First-principles data

Q: What does r²SCAN give for orthorhombic NaLaSiO$_{4}$ (space group Pnma)?
A: The D$_{calc}$ is 4.15 g/cm³, the energy above the convex hull of competing phases is 5 meV per atom and the E$_{coh}$ is 6.15 eV per atom.